First-principles data

* Si(100)-(2×1), with one Br on each dimer atom, one impact of a neutral 50 eV Ar atom, incident along the normal, on a line that passes 0.93 Å from Br 2.1 Å above the top and 0.70 Å from Si at the top, slab at 0 K, depths below the host's highest atom, negative above it: r2SCAN molecular dynamics (remark: one trajectory, not a mean) Ek(projectile) at t = 0.8 fs 50.02 eV, Ek(projectile) at t = 5 fs 49.97 eV, Ek(projectile) at t = 9.2 fs 49.28 eV, Ek(projectile) at t = 13.5 fs 44.95 eV, Ek(projectile) at t = 18.2 fs 29.65 eV, Ek(projectile) at t = 20.4 fs 22.53 eV
* monolayer of WSe2, one impact of a neutral 25 eV H atom, incident along the normal, on a line that passes 0.51 Å from Se at the top and 1.48 Å from W 1.7 Å below the top, slab at 0 K, depths below the host's highest atom, negative above it: r2SCAN molecular dynamics (remark: the pseudopotentials make the closest collision's repulsion too low; one trajectory, not a mean) Ek(projectile) at t = 0.1 fs 25.04 eV, Ek(projectile) at t = 1 fs 25.07 eV, Ek(projectile) at t = 1.9 fs 25.06 eV, Ek(projectile) at t = 2.9 fs 24.36 eV, Ek(projectile) at t = 4.1 fs 9.88 eV, Ek(projectile) at t = 5.2 fs 23.24 eV
* amorphous SiO2 surface with a free OH density of 1.4 nm⁻², one impact of a neutral 5 eV Cl atom, incident along the normal, aimed at a point 0.1 Å from the highest Si atom, on a line that passes 1.28 Å from O at the top and 1.96 Å from H 0.1 Å above the top, slab at 0 K, depths below the host's highest atom, negative above it: r2SCAN molecular dynamics (remark: the total energy wasn't well conserved; one trajectory, not a mean; a learned potential made the glass) Ek(projectile) at t = 1.3 fs 5.09 eV, Ek(projectile) at t = 13.3 fs 5.24 eV, Ek(projectile) at t = 25.3 fs 4.97 eV, Ek(projectile) at t = 38.8 fs 2.44 eV, Ek(projectile) at t = 50.8 fs 0.42 eV, Ek(projectile) at t = 77.8 fs 0.37 eV